DFT results

Formula, Case, Method, Mean r(H-O) in the group before the kick [Å], O-H distance at its nearest contact with the surface (before the kick) [Å], Q_Bader(group) before recoil [e], Bader charge on the kicked H atom before the kick [e]
"α-cristobalite SiO2 (101) face, 4.9 single silanols per square nanometre, after adding 1.2 HF units per square nanometre", "recoil ejection of H2O from the surface, outward-normal kick to the whole H2O, not covalently bound, H 0.12 Å below the topmost atom, 1.63 nm² surface cell at 0 K", r2SCAN, 0.97, 1.65, 0.03, 0.67